Q: What does PBE give for MgHgZn<sub>3</sub>S<sub>5</sub> (space group R3m, #160)?
A: The volume per atom is 22.0 A^3/atom.